Formula, Space group, Case, Functional, Remark, Result
Hf2Ti3CN4(110) surface, "I4mm, no. 107", film 6.5 angstroms in thickness, r2SCAN+SOC, -, average DOS within approximately ±0.2 eV of the Fermi level 0.347 states/eV per atom
YSi3, "I4/mmm, no. 139", -, PBEsol+SOC, -, average DOS within approximately ±0.4 eV of the Fermi level 0.368 states/eV per atom
CsRbPtC2(11-20) surface, "P3m1, no. 156", film 5.5 angstroms in thickness, r²SCAN, -, ionization energy 1.08 eV
pyrochlore Ca2Ta2O7, -, "Pd_Ca defect, site fraction 1/8", r²SCAN, -, substitutional energy 7.27 eV
ZnP2O4H4, "Pmma, no. 51", "Cl_O defect (2-fold site), site fraction 1/16", optB88-vdW, -, total spin magnetic moment of the cell 1 Bohr magnetons; largest local spin magnetic moment μ_spin 0.175 Bohr magnetons
InAl3As2Sb2, R3m, "neutral Sb-on-In antisite, 32-atom cell", TASK, -, computed largest gap near E_F 0.418 eV; computed HOMO-LUMO gap 0.418 eV
A15 Ti3Ir, "Pm-3n, no. 223", "Mo_Ir defect, site fraction 1/8", MS1, doubtful: it includes the strain energy of another functional's geometry, substitutional energy 2.80 eV
Hf2S3Se, "Pm, no. 6", -, rVV10, -, conduction-band effective mass 0.56 m0
Al2MoO6(001) surface, "P42/mnm, no. 136", film 4.3 angstroms in thickness, PET-MAD-S 1.6 (machine-learned potential), -, specific surface energy 1.97 J/m2
MgBeSi2As4, "I-4, no. 82", "V_Si (q = 0) defect (site 2 of 2), 64 atoms per supercell", revPBE0, -, computed largest gap near E_F 0.846 eV; total spin magnetic moment of the cell 2 Bohr magnetons; largest local spin magnetic moment μ_spin 0.208 Bohr magnetons
BaIrGe, "P213, no. 198", -, PET-MAD-S 1.6 (machine-learned potential), -, bulk elastic modulus 79 GPa
NbAu2Ag(11-20) surface, "R3m, no. 160", film 8.7 angstroms in thickness, PBEsol, -, specific surface energy 1.52 J/m2
V2Fe3Al, "P4/mmm, no. 123", -, PET-OMat-S (machine-learned potential), -, cell volume per atom 11.8 Å³ per atom
FePdP(100) surface, "P4/nmm, no. 129", film 5.4 angstroms in thickness, PBEsol, -, specific surface energy 1.92 J/m2
TeAsI, "P21/m, no. 11", -, MACE-MPA-0+D3(BJ) (machine-learned potential), -, formation energy per atom -0.29 eV per atom
NaNpCO5(100) surface, "Pmn21, no. 31", film 4.9 angstroms in thickness, PBEsol, -, ionization energy 3.41 eV
V11Co(001) surface, "Immm, no. 71", film 6.1 angstroms in thickness, LDA, doubtful: it includes the strain energy of another functional's geometry, specific surface energy 3.22 J/m2
K6InTe4Cl, "P63mc, no. 186", "I_Te defect (4-fold site), site fraction 1/8", PBEsol, "doubtful: the moment doesn't fit the electron count, so bands are partly filled on this k-mesh", total spin magnetic moment of the cell 0.833 Bohr magnetons; largest local spin magnetic moment μ_spin 0.196 Bohr magnetons
Sc2GaAl2N5, "R-3m, no. 166", -, PBEsol, -, computed largest gap near E_F 1.149 eV; computed HOMO-LUMO gap 1.149 eV
ZnPSeS2, -, "neutral Se-on-S antisite in a sheet, 30-atom cell", LDA, -, computed largest gap near E_F 1.646 eV; computed HOMO-LUMO gap 1.646 eV
LaZrPd2Sb2, -, "(11-20) surface slab, ~9 Å thick, indexed on the ordered crystal's axes", r²SCAN, -, average DOS within approximately ±0.2 eV of the Fermi level 0.660 states/eV per atom
Hf3Co2Zn3(10-10) surface, "P-62m, no. 189", film 5.8 angstroms in thickness, r²SCAN, -, average DOS within approximately ±0.2 eV of the Fermi level 0.769 states/eV per atom
IrCuO4, "I41md, no. 109", "V_Ir (q = 0) defect, 24 atoms per supercell", r²SCAN, -, average DOS within approximately ±0.4 eV of the Fermi level 0.582 states/eV per atom
Zr4NbN4, I4/m, "neutral Zr-on-Nb antisite, 36-atom cell", r²SCAN, -, average DOS within approximately ±0.4 eV of the Fermi level 0.341 states/eV per atom